Computed values

methylated amorphous SiO2 (a model of SiOCH), with 2.8 Si-CH3 and 1.4 OH per nm², reaction O-H* + Ru(tmm)(CO)3 → O-Ru(CO)3(tmm·H)* (Ru(tmm)(CO)3 = tricarbonyl(trimethylenemethane)ruthenium) at a full inhibitor layer of octylphosphonic acid (bound by OctPO3H2 + OH* → PC8H18O3* + H2O; 0.7 per nm²), 1.45 nm² cell by ωB97M-V//r2SCAN+rVV10 (remark: not checked against measurements; one patch of a glass that a learned potential made; the slab may have a lower form) -> transition-state energy relative to the separated reactants 1.98 eV, energy barrier with respect to the adsorbed state 2.67 eV, increase in TS energy caused by the inhibitor, relative to the uninhibited surface, each at its best site 1.35 eV, reaction energy with the products still adsorbed, referenced to the separated reactants 0.76 eV
the gas-phase dissociative ionization e⁻ + guan → (CH3)2NC(N)NCH(CH3)2⁺ (rearranged) + iPr + 2 e⁻, parent molecule: the neutral radical of the N,N'-diisopropyl-2-dimethylamidoguanidinato ligand by ωB97M-V//ωB97X-D3(BJ) (remark: not checked against measurements) -> thermochemical threshold at 0 K 8.04 eV
vacuum-separated HfO2 (-101) slab containing 8 cation layers and constructed from the monoclinic structure (space group P21/c), surface loading of 3 NH3 for every 35 Å² of each face by one-shot HSE06 on r2SCAN+rVV10 orbitals and geometries (remark: not checked against measurements; some molecules are loosely bound and turn easily; sensitive to the arrangement of H; the k-mesh can miss a band edge) -> ionisation potential referenced to the higher of the two faces' vacuum levels 5.44 eV, surface ionization potential on the side where the vacuum level lies lower 4.92 eV
ZB AlN containing 27.1% scandium (cation basis), cell and ions relaxed to zero stress, single Al35Sc13N48 SQS cell by r2SCAN meta-GGA (remark: the same calculation in HSE06 missed its lab check) -> theoretical band-gap energy (counting any defect levels) 3.40 eV
N2H4 adsorbed on Rh(211) by optB88-vdW//rev-vdW-DF2 (remark: the same calculation in rev-vdW-DF2 missed its lab check on binding energies) -> harmonic-oscillator adsorption free energy at 10 Pa, 200 °C -0.49 eV, harmonic-oscillator adsorption free energy at 10 Pa, 300 °C -0.23 eV, harmonic-oscillator adsorption free energy at 10 Pa, 400 °C 0.01 eV
gas-phase reaction Ti(OiPr)4 → Ti(OH)(OiPr)3 + propene by transition-state theory on PBE0-D3(BJ) (remark: not checked against measurements) -> log10 of the high-pressure-limit rate constant in s⁻¹ at 200 °C -13.4, log10 of the high-pressure-limit rate constant in s⁻¹ at 300 °C -8.6, log10 of the high-pressure-limit rate constant in s⁻¹ at 400 °C -5.2
a free-standing (-111) film of 5 cation layers cut from monoclinic (P21/c) ZrO2, with 4 × (O replaced by NH) on each face per 44 Å² cell by one-shot HSE06 on r2SCAN+rVV10 orbitals and geometries (remark: not checked against measurements) -> E_surf (mean of both faces, relative to the crystal and free NH3 and H2O at 0 K) 2.63 J m-2, excess energy over the bulk monoclinic (P21/c) polymorph and free NH3 and H2O molecules at 0 K 728.9 meV per cation, E(products) − E(reactants) per O replaced by NH when the bare slab reacts with NH3 and liberates H2O 1.100 eV
wurtzite gallium nitride, substitutional palladium impurity at the gallium site (Pd_{Ga}), Δμ_i = 0 for all elements, relative to the elemental phases by rev-vdW-DF2 with HSE06 band edges (remark: not checked against measurements) -> defect formation energy at mid-gap 5.21 eV, defect charge state q (E_F at midgap) 0.00 e
one Ru atom on free-standing monolayer h-BN with a four-atom hole (one N and its three neighbours) whose 6 rim atoms each carry one H, at the transition state for passing through by r2SCAN+rVV10 -> E_def(sheet) 1.00 eV
iridium (Ir) (Fm-3m, #225), freestanding (100) thin film (t = 1.16 nm), slab of 6 atomic layers, ordered H adlayer (6.7 atoms/nm²) on the top surface by PBEsol on rescaled r2SCAN geometries -> Fermi-level DOS normalized per conductor atom 0.971 states/(eV atom)
diamond cubic Si (Fd-3m), Sb on Si's site next to a vacancy of Si, net spin 0 μB at charge +1 and 1 μB at charge 0 by r2SCAN meta-GGA (remark: the spin is unsure; such values missed their lab check) -> emission FWHM at 0 K for electron capture in charge state +1 0.09 eV
a free-standing (110) film of 12 cation layers cut from anatase (I41/amd) TiO2, with 1 H2O taken up on each face per 25 Å² cell by r2SCAN+rVV10 (remark: not checked against measurements) -> mean nearest-neighbor cation–anion distance in cation layer 1 from the surface (two-face average) 1.873 Å, mean nearest-neighbor cation–anion distance in cation layer 2 from the surface (two-face average) 1.944 Å, mean nearest-neighbor cation–anion distance in cation layer 3 from the surface (two-face average) 1.942 Å, mean nearest-neighbor cation–anion distance in cation layer 4 from the surface (two-face average) 1.946 Å, mean nearest-neighbor cation–anion distance in cation layer 5 from the surface (two-face average) 1.944 Å, mean nearest-neighbor cation–anion distance in cation layer 6 from the surface (two-face average) 1.945 Å